Q: What does HSE06 hybrid DFT give for a Si-I(001) slab (H-terminated 8.2 Å slab)?
A: The E$_{vac}$ − E$_{CBM}$ is 3.4 eV.

Q: What does MS2 give for a monoclinic HfO$_{2}$(001) slab (7.8 Å slab) (remark: doubtful: the cells may differ in a second way, such as a distortion that only some of them made, so their differences needn't come from the stated change)?
A: The E$_{vac}$ − E$_{CBM}$ is 2.9 eV.
When HfO2 (phase not stated) is measured, the electron affinity is 2.7 eV.

Q: What does HSE06@PBE give for a CdHgBeTe$_{3}$(11$\bar{2}$0) slab (space group No. 156) (6.7 Å slab)?
A: The E$_{vac}$ − E$_{CBM}$ is 3.7 eV.

Task: estimate the rev-vdW-DF2 result for a sheet of β-MgCl2 (space group P-3m1) (4 layers).
Answer: E$_{vac}$ − E$_{CBM}$ 2.6 eV

Q: What does DFT (PBE) give for a free-standing 2D crystal of ordered PtSe$_{1.5}$S$_{0.5}$?
A: The E$_{vac}$ − E$_{CBM}$ is 4.4 eV.

Q: What does r2SCAN meta-GGA give for a TaGe$_{2}$Sb(11$\bar{2}$0) slab (space group No. 160) (3.7 Å slab)?
A: The E$_{vac}$ − E$_{CBM}$ is 4.4 eV.

Task: estimate the DFT (PBE) result for a free-standing 2D crystal of Ga$_{6}$Te$_{3}$Se$_{2}$S (remark: doubtful).
Answer: E$_{vac}$ − E$_{CBM}$ 4.4 eV

Q: What does PBE0@PBE give for an ordered ZnS$_{0.5}$Se$_{0.5}$(010) slab (space group No. 8) (9.7 Å slab)?
A: The E$_{vac}$ − E$_{CBM}$ is 2.9 eV.